First-principles data

strontium zinc indium nitride (Sr2ZnInN) in P21/m was studied in r²SCAN+rVV10, where its ΔH_f equals -0.56 eV per atom.
barium strontium uranium oxide (Ba4SrU3O12) in C2 was studied in r²SCAN+U, where its ΔH_f equals -3.44 eV per atom.
the Sc-Mn-Fe compound ScMn7Fe5 in Cm was studied in r2SCAN, where its ΔH_f equals 0.03 eV per atom.
Within r2SCAN, barium rhodium silicide (BaRhSi2) in Cmcm is found to have a ΔH_f of -0.72 eV per atom.
Within r2SCAN, tantalum niobium tin arsenide (Ta2Nb10Sn3As) in Pmmm is found to have a ΔH_f of -0.24 eV per atom.
Within r²SCAN+rVV10, FrPdPo in C2/m is found to have a ΔH_f of -0.61 eV per atom.
the Sc-Zn compound ScZn11 in I41/amd was studied in r2SCAN, where its ΔH_f equals -0.15 eV per atom.
Within r²SCAN+rVV10, CuAu2GeTe4 in I-4 is found to have a ΔH_f of -0.04 eV per atom.
Within r2SCAN, Hf2Ge in P-62m is found to have a ΔH_f of -0.67 eV per atom.
Within r²SCAN+rVV10, C14H13NO5 in P-1 is found to have a ΔH_f of -0.20 eV per atom.
strontium cobalt bromide (SrCo2Br6) in C2/c was studied in r²SCAN+U+rVV10, where its ΔH_f equals -1.18 eV per atom.
Lu2S2BrCl in Pmm2 was studied in r²SCAN+rVV10, where its ΔH_f equals -2.35 eV per atom.
the Zr-Cu-Ag compound Zr8CuAg3 in P4/mmm was studied in r2SCAN, where its ΔH_f equals -0.11 eV per atom.
Within r²SCAN+rVV10, GaSb3Se6 in Cmc21 is found to have a ΔH_f of -0.30 eV per atom.
indium iridium selenide (InIrSe3) in C2/m was studied in r2SCAN, where its ΔH_f equals -0.49 eV per atom.
lanthanum iron rhodium germanide (LaFeRhGe2) in I-4m2 was studied in r2SCAN, where its ΔH_f equals -0.69 eV per atom.
Within r2SCAN, Na2(BrO3)(ClO3) in P21 is found to have a ΔH_f of -0.67 eV per atom.
the Y-Pd-Ag compound YPd8Ag2 in C2/m was studied in r2SCAN, where its ΔH_f equals -0.34 eV per atom.
Within r2SCAN, Fe4Ni5Pt4 in I4/m is found to have a ΔH_f of -0.20 eV per atom.
Within r2SCAN, LaNbAsO in P4/nmm is found to have a ΔH_f of -2.13 eV per atom.
the Mg-Hf-Au compound MgHfAu2 in P4/mmm was studied in r2SCAN, where its ΔH_f equals -0.55 eV per atom.
RaSr(O2)2 in C2/m was studied in r2SCAN, where its ΔH_f equals -1.97 eV per atom.
scandium cobalt phosphide (ScCo6P4) in P-6m2 was studied in r2SCAN, where its ΔH_f equals -0.71 eV per atom.
Within r2SCAN, Sc4C2BiP in P-6m2 is found to have a ΔH_f of -0.92 eV per atom.
Ag8InGa4 in C2/m was studied in r2SCAN, where its ΔH_f equals 0.03 eV per atom.
Within r²SCAN+rVV10, rubidium neptunium chloride (RbNp2Cl6) in P-1 is found to have a ΔH_f of -2.32 eV per atom.
Within r2SCAN, the Ni-Rh-Ga compound NiRh4Ga3 in R-3m is found to have a ΔH_f of -0.59 eV per atom.
(C4H10O2N)Cl·H2O in P1 was studied in r²SCAN+rVV10, where its ΔH_f equals -0.57 eV per atom.
Ho2Si4CN6 in P21/c was studied in r2SCAN, where its ΔH_f equals -1.43 eV per atom.
formic acid (CH2O2) was studied in r²SCAN+rVV10, where its ΔH_f equals -0.94 eV per atom.
francium potassium sulfide (FrKS) in P4/nmm was studied in r²SCAN+rVV10, where its ΔH_f equals -1.25 eV per atom.
Within r2SCAN, the Fe-Co-Ni compound Fe6CoNi in R-3m is found to have a ΔH_f of -0.09 eV per atom.